Computed values

## rocksalt PbSe, Bi_Pb center, under the most favourable growth conditions for the dopant, Δμ_Bi = 0 eV and Δμ_Pb = -0.6 eV relative to the elemental phases
r²SCAN+rVV10 with HSE06 band edges results
remark: not checked against measurements
E_form at the VBM (q = +1): -0.37 eV
defect formation energy at mid-gap: -0.01 eV

## SiH(NMe2)3 adsorbed on 4H-SiC(0001), with one H on each top Si atom, coverage 1.02 per nm², intact
r²SCAN+rVV10 results
minimum nonbonded H(ads)···H(surf) distance: 2.28 Å

## gaseous SiH(CF3), name: hydrido(trifluoromethyl)silicon
binary-encounter-Bethe (BEB) theory on Hartree-Fock orbitals with an ωB97M-V threshold results
remark: this method missed its lab check
σ_max (total electron-impact ionization): 7.53 Å²

## [Fe(C₅H₇O₂)(OH)(H₂O)₂](aq), distorted trigonal bipyramidal, quintet, ligand bound by 2 carbonyl O; ligand, in any protonation state: acetylacetonate
ωB97M-V/SMD//B3LYP-D4 with no outer waters results
orbital energy of the HOMO: -8.032 eV
orbital energy of the possibly diffuse LUMO: 0.632 eV
ΔG_solv (implicit solvent): -132.0 kJ mol⁻¹
dipole moment: 8.39 D